Computed values

With SevenNet-0 (machine-learned potential), we obtain for the (100) face of Ag2Ca3F8 in P2/m (13.3 Å thick) an E_surf of 0.2 J/m2.
Calculations on the (10-10) surface of NaTl2CrCl6 in P-3m1 (17.9 Å film) with r²SCAN yield an E_surf of 0.1 J/m2.
Calculations on the (100) face of Cu2HgS4Si in I-42m (5.4 Å thick) with GGA-PBEsol yield an E_surf of 0.6 J/m2.
Calculations on the (110) face of Ru3Si2W in P4/mmm (8.1 Å thick) with HSE (remark: doubtful: it includes the strain energy of another functional's geometry) yield an E_surf of 2.5 J/m2.